Computed values

1. silicon (100)-(2×1) with a single chlorine on each dimer atom, after 6.8 Cl per nm² are replaced by fluorine, 1.18 nm² cell: HSE06//r2SCAN+rVV10 (remark: r2SCAN+rVV10 missed its lab check on level shifts) shift of the vacuum level from the unmodified surface (against the potential deep in the slab) 0.57 eV
2. HCl-dosed SiO₂ (101) surface (α-cristobalite, initially 4.9 ≡Si-OH per nm², all single silanols) after adsorption of 3.7 HCl per nm², 1.63 nm² cell: r2SCAN+rVV10 shift of the vacuum level from the unmodified surface (against the potential deep in the slab) 1.03 eV
3. a rearranged form of fluorinated monoclinic ZrO2(-111), with F, after adsorbing 4.5 HF per nm², 1.33 nm² cell: rev-vdW-DF2//r2SCAN+rVV10 (remark: a rebuilt layer, which a real surface needn't reach) shift of the vacuum level from the unmodified surface (against the potential deep in the slab) -0.25 eV
4. initially clean anatase TiO₂(101) after substitution of 5.2 O atoms per nm², each by 2 F, 1.16 nm² cell: RPBE//r2SCAN+rVV10 shift of the vacuum level from the unmodified surface (against the potential deep in the slab) 1.82 eV
5. initially bare AlN(10-10), after adsorbing 13.0 Cl per nm², 0.93 nm² cell: r2SCAN+rVV10 (remark: a rebuilt layer, which a real surface needn't reach) shift of the vacuum level from the unmodified surface (against the potential deep in the slab) 2.44 eV
6. amorphous HfO2 with 6.7 OH per nm², after adsorbing 1.7 HF per nm², 1.20 nm² cell: rev-vdW-DF2//r2SCAN+rVV10 (remark: a rebuilt layer, which a real surface needn't reach; one patch of a glass that a learned potential made) shift of the vacuum level from the unmodified surface (against the potential deep in the slab) 0.32 eV
7. initially bare bixbyite In2O3(111), after replacing 5.1 O per nm² by S, 1.78 nm² cell: HSE06//r2SCAN+rVV10 shift of the vacuum level from the unmodified surface (against the potential deep in the slab) 0.86 eV
8. Si0.5Ge0.5(100)-(2×1), with one H on each dimer atom, after adsorbing 6.5 O per nm², 1.23 nm² cell: HSE06//r2SCAN+rVV10 (remark: a rebuilt layer, which a real surface needn't reach; one random arrangement of the alloy; r2SCAN+rVV10 missed its lab check on level shifts) shift of the vacuum level from the unmodified surface (against the potential deep in the slab) 0.29 eV
9. rearranged configuration of the OH-covered amorphous Al₂O₃ surface after exchange of 0.9 OH groups per nm² for Br, 1.11 nm² cell: RPBE//r2SCAN+rVV10 (remark: one patch of a glass that a learned potential made) shift of the vacuum level from the unmodified surface (against the potential deep in the slab) 0.33 eV
10. β-Si3N4(0001) with 6.0 F and 6.0 NH per nm², after adsorbing 2.7 HF per nm², 1.50 nm² cell: HSE06//r2SCAN+rVV10 (remark: a rebuilt layer, which a real surface needn't reach) shift of the vacuum level from the unmodified surface (against the potential deep in the slab) -0.03 eV
11. reconstructed, initially clean β-Ga₂O₃(010) slab with 2 Cl substituted for each of 5.1 O atoms per nm², 1.37 nm² cell: HSE06//r2SCAN+rVV10 (remark: a rebuilt layer, which a real surface needn't reach) shift of the vacuum level from the unmodified surface (against the potential deep in the slab) 0.24 eV
12. initially clean (101̄0) facet of wurtzite-phase ZnO with HBr adsorbed to an areal density of 1.5 × 10¹⁴ cm⁻², 1.34 nm² cell: HSE06//r2SCAN+rVV10 shift of the vacuum level from the unmodified surface (against the potential deep in the slab) 0.24 eV